Computed values

| Compound | Symmetry | Case | Method | Remark | Result |
|---|---|---|---|---|---|
| face-centered cubic Au (1 1 1) surface | - | 9.4 Å thick film | PBEsol+D3(BJ) | - | density of states within about 0.2 eV of the Fermi level 0.302 states/eV per atom |
| ZrHfCN (11-20) surface | R3m, rhombohedral | 8.1 Å thick film | SevenNet-0 (machine-learned potential) | - | surface energy 2.58 J/m² |
| La<sub>2</sub>GeBr<sub>2</sub> | R-3m, rhombohedral | two-dimensional crystal, 1-layer | rev-vdW-DF2 | - | electron affinity 4.45 eV |
| CaCu5-type SrCu5 | P6/mmm | - | r²SCAN | - | energy of formation -0.05 eV per atom |
| V<sub>2</sub>Pt<sub>5</sub>NiSi<sub>8</sub> (vanadium platinum nickel silicide) | Pm, monoclinic | - | GGA-PBEsol | - | density of states within about 0.4 eV of the Fermi level 0.486 states/eV per atom; spin polarisation near the Fermi level 8.14 %; largest spin moment on one atom 0.889 μB |
| LaPd2Ge2 | I4/mmm | - | GGA-PBEsol | - | energy of formation -0.89 eV per atom |
| Sb2SeSTe | P2/m, no. 10 | - | PET-MAD-S 1.6+D3(BJ) (machine-learned potential) | - | volume 27.9 Å³ per atom |
| Si3C2Ge | P21 | As substituting for Ge, 1 in 4 | LDA | doubtful: it includes the strain energy of another functional's geometry | substitution energy 0.19 eV |